Within rMS-RPBEl, Fe4Si3Ge (space group Im-3m) is found to have an enthalpy of formation of -0.3 eV atom⁻¹.
Zr substituting for Ti in TiTaCo3Cu (space group R3m) (1 in 4) was studied in HSE06 (remark: doubtful: the cells may differ in a second way, such as a distortion that only some of them made, so their differences needn't come from the stated change), where its electronic DOS in a window of about ±0.4 eV centered on the Fermi energy equals 0.590 states/eV per atom.
Within PBEsol, Rh<sub>2</sub>In<sub>2</sub>Sn (space group P-3m1, trigonal) is found to have a lowest zone-centre optic mode frequency (negative when imaginary) of 109.6 cm⁻¹.
Within r2SCAN+D3(BJ), a sheet of Hf2SnSSe5 (space group Cm) (2 layers) is found to have a valence band maximum below the vacuum level of 6.2 eV.
Within LDA, ordered Cs<sub>1.5</sub>Rb<sub>0.5</sub>GeCl<sub>3</sub>Br (space group Amm2, orthorhombic) is found to have an effective mass of electrons of 0.27 m_0.
A lithium-on-silver substitution (Li<sub>Ag</sub>) (12-fold site) in Sr<sub>2</sub>Pt<sub>5</sub>Ag<sub>5</sub> (space group Pmmm, orthorhombic) (1 of 10 replaced) was studied in LDA, where its electronic DOS in a window of about ±0.4 eV centered on the Fermi energy equals 0.375 states/eV per atom.
Within r²SCAN, the (010) surface of Cd2OS (space group Cm) (7.7 Å film) is found to have a valence band maximum below the vacuum level of 6.0 eV.
Within optPBE-vdW, an antimony-on-tin substitution (Sb<sub>Sn</sub>) (site 2 of 2) in Sn<sub>2</sub>PtS<sub>3</sub>Se<sub>3</sub> (space group P3m1, trigonal) (1 of 8 replaced) is found to have a substitution energy of 0.8 eV.
An iodine-on-selenium substitution (I<sub>Se</sub>) in Ba<sub>4</sub>BiSe<sub>2</sub> (space group I4<sub>1</sub>/amd, tetragonal) (1 of 8 replaced) was studied in PET-OMAD-S (machine-learned potential), where its substitution energy equals 1.3 eV.
A (001) slab of K<sub>2</sub>VBr<sub>6</sub> (space group C2/m, monoclinic) (5.9 Å thick) was studied in r2SCAN+D3(BJ)-ATM, where its net spin moment equals 0.1 μ_B/atom.
Within HSE06, a (010)-oriented Cu2CdGeSSe3 surface (space group Cm) (slab thickness = 12.0 Å) is found to have a mean nearest-neighbour (NN) spacing of 2.329 Å, an extent of the slab's atomic coordinates along the surface normal of 12.34 Å and a minimum nearest-neighbour distance of 2.151 Å.
A two-dimensional (2D) nanosheet of MnPSe<sub>4</sub> (space group C2/m, monoclinic) (layer count 1) was studied in HSE12s, where its net spin moment equals 0.5 μ_B/atom.